First-principles data

crystal, space group, case, method, remark, isotropic component of the ¹⁷⁷Hf hyperfine tensor [MHz], axial part (A∥ − A_iso)/2 of the ¹⁷⁷Hf hyperfine tensor [MHz]
monoclinic HfO2, P21/c, "Y on Hf's site, charge +1, spin 1, about C1 symmetry, nucleus: Hf with 7 O at 2.04 to 2.22 Å, 2.14 Å from the atom with the most spin", DD-PBE0 on HSE06 geometries, "a lower, rearranged state exists; the isotropic part lacks core polarization", -8.95, -0.38